formula	symmetry	expt.	method	remark	bulk modulus [GPa]
Nb3CN2	P6322	-	PET-OMAD-S (machine-learned potential)	-	299
rhombohedral Li4CdP2	R-3m, rhombohedral	-	PET-MAD-S 1.6 (machine-learned potential)	-	33
cubic perovskite BZO	-	-	optB88-vdW	-	157
CoSnO3	R3c	-	PET-OMat-S (machine-learned potential)	not the ground state	166
cubic barium tin oxide	Pm-3m, cubic	bulk modulus 146 GPa (cubic, ceramic)	PBEsol	-	152
Hf5TiMo2N4	C2	-	PET-OMAD-S (machine-learned potential)	-	185
trigonal ordered AlTe0.25S0.25Se0.5	P3m1, trigonal	-	MACE-MPA-0+D3(BJ) (machine-learned potential)	-	28
hexagonal Na2CuTiS4	P-6m2, hexagonal	-	PBEsol	-	44
monoclinic SnGeCSi5	Cm, monoclinic	-	MACE-MPA-0 (machine-learned potential)	doubtful: it relaxed to a cell whose proportions differ from the given one's by over 8%	60
rhombohedral ordered Mg0.4Zn0.6S0.6Se0.4	R3m, rhombohedral	-	SevenNet-0 (machine-learned potential)	-	59
rhombohedral Zr3Si3N8	R3, rhombohedral	-	PET-OMAD-S (machine-learned potential)	-	160
orthorhombic ordered Al0.5In0.5P0.25As0.75	Amm2, orthorhombic	-	LDA	-	70